DFT results

compound, system, method, remark, quadrupole coupling C_Q of ¹⁷O [MHz]
amorphous In-Ga-Zn-O (In:Ga:Zn = 3:1:1), "O atom (bonded to 3 In; 3.96 Å from the defect) at an O vacancy (charge +2; the missing O was bonded to 2 In and 1 Ga; nearest metals Ga at 1.9 Å, In at 2.2 Å, In at 2.2 Å, In at 3.4 Å and In at 3.8 Å)", LAK on r2SCAN geometries, such values missed their lab check; a learned potential made the glass; includes a lasting rearrangement of the glass, -2.81